Calculated properties

[DFT (r2SCAN)] Ba6Sr2RhPt (No. 225): plasma frequency ωp = 2.45 eV, root-mean-square Fermi velocity = 3.42 ×10⁵ m/s, electrical resistivity times electron MFP = 29.5 ×10⁻¹⁶ Ω m²
[DFT (r2SCAN)] C12H12IN3O (P-1): r2SCAN-calculated gap in the absence of spin-orbit effects = 2.84 eV